DFT results

r²SCAN run on Mg₂WFe in Cmcm finished: ρ_calc = 6.95 g/cm³, E_compound − E_competing phases = 336 meV per atom, crystal binding energy relative to isolated atoms = 3.68 eV per atom, density of states at the Fermi level = 0.50 per eV per atom
r²SCAN run on KMn₄IrAs₂ in P4/mmm finished: ρ_calc = 5.75 g/cm³, E_compound − E_competing phases = 121 meV per atom, crystal binding energy relative to isolated atoms = 3.76 eV per atom, density of states at the Fermi level = 0.22 per eV per atom
r²SCAN+U run on CoMnAlO₄ in Imma finished: ρ_calc = 4.79 g/cm³, E_compound − E_competing phases = 24 meV per atom
r²SCAN run on MgAl₂O₄ (magnesium aluminate) in I4̄2d finished: ρ_calc = 3.06 g/cm³, E_compound − E_competing phases = 89 meV per atom, crystal binding energy relative to isolated atoms = 6.06 eV per atom; vs experimental value: MgAl2O4 (Fd-3m): cohesive energy 6.101 eV per atom; MgAl2O4 (spinel, Fd-3m): density 3.6 g/cm³ (296 K)